Calculated properties

SevenNet-l3i5 (machine-learned potential) run on FeCo4Ni [P3m1] (remark: without LO-TO splitting) finished: highest zone-center phonon = 394 cm-1
HSE06 hybrid DFT run on Fr5CuO2Te [P4/mmm], -1% biaxial strain in the (110) plane (remark: without LO-TO splitting) finished: highest zone-center phonon = 604 cm-1
PET-OMat-S (machine-learned potential) run on Sn3NiN [Cmcm] finished: volume = 17.8 Å³/atom
EAM (force field) run on Co5NiPt3 [P31m] finished: shear modulus (Hill average) = 57.83 GPa, Young's modulus (Hill average) = 157.6 GPa, highest zone-centre vibration of the computed cell = 276.9 cm⁻¹, energy of mixing from Ni2Pt and Co2Pt in the P-3m1 structure = 0.740 meV/atom, Poisson's ratio (Hill average) = 0.363, longitudinal speed of sound in a polycrystal = 4.370 km/s